DFT results

r2SCAN+rVV10 run on isolated Mo adatom on Au(100) (remark: this method missed its lab check on metal adatoms; the adatom is metastable, as it's lower once it enters or rearranges the surface; functionals disagree on its spin) finished: adsorption energy from the free atom (negative if bound) = -3.081 eV
ωB97M-V//ωB97X-D3(BJ) run on gas-phase dissociation MoCpMe(CO)⁺ → MoMe(CO)⁺ + Cp (remark: not checked against measurements) finished: dissociation energy at 0 K = 4.47 eV
HISS run on monoclinic HfO2 in P21/c, S on O's site, on the O site with 3 Hf neighbours at a mean 2.08 Å, net spin 0 μB at charge +8 and 1 μB at charge +7 (remark: it has rearranged away from the named sites; the same atoms are lower as another defect; one charge is never the lowest (negative U); an unsure charge correction; the carrier changes its orbital on the way; one vibration describes it poorly; from an extrapolated curve; such barriers missed their lab check, and real ones can be far lower) finished: classical capture barrier from the configuration-coordinate curves (electron capture at charge +8) = 0.00 eV
r2SCAN on HSE06 geometries run on 4H-SiC in P6_3mc, substitutional Co impurity at the Si site (CoSi), 4H polytype, charge -1, spin 2, on the hexagonal site of Si, about Cs symmetry, nucleus: Si with 4 C at 1.85 to 1.90 Å, 3.07 Å from the atom with the most spin, mean of 3 alike (remark: the ground state is unsure; the isotropic part lacks core polarization) finished: isotropic ²⁹Si hyperfine coupling a = -5.63 MHz, axial ²⁹Si hyperfine coupling b (A∥ = a + 2b) = -0.79 MHz